{"compound": "InGaZnO4 in a low-density amorphous state at 4.75 g/cm³", "system": "In atom (bonded to 4 O; 1.98 Å from the defect) at an O vacancy (charge +2; the missing O was bonded to 1 In and 2 Ga; nearest metals In at 2.0 Å, Ga at 2.7 Å, Ga at 3.0 Å, Ga at 3.2 Å and Ga at 3.7 Å)", "method": "HSE06 on r²SCAN geometries", "remark": "such values missed their lab check, which had only other elements; a learned potential made the glass; includes a lasting rearrangement of the glass", "¹¹⁵In quadrupole coupling C_Q (eQV_zz/h) [MHz]": 296}